DFT results

Within vdW-DF-cx, orthorhombic calcium vanadium oxide (Ca₂VO₃) in Immm, no. 71 (remark: doubtful) is found to have a hole mass (harmonic mean over directions) of 4.000 m_e.

Within DFT (LDA), ZrMo2N3 in P4/mmm is found to have a density of states within about 0.4 eV of the Fermi level of 0.653 states/eV per atom.

monoclinic Hf₂ZrS₂Se₄ in C2/m, no. 12 (-1% (001) biaxial strain) was studied in HSE06+D3(BJ) (remark: without LO-TO splitting), where its top optical phonon equals 324 cm⁻¹.

tetragonal intermetallic FeMnNi in I4mm, no. 107 (lattice parameters set to FePdNi values) was studied in DFT (LDA), where its density of states within about 0.2 eV of the Fermi level equals 1.616 states/eV per atom, its mean Fermi velocity equals 1.881 10⁵ m/s, its spin polarisation near the Fermi level equals 2.73 % and its largest spin moment on one atom equals 2.660 μB.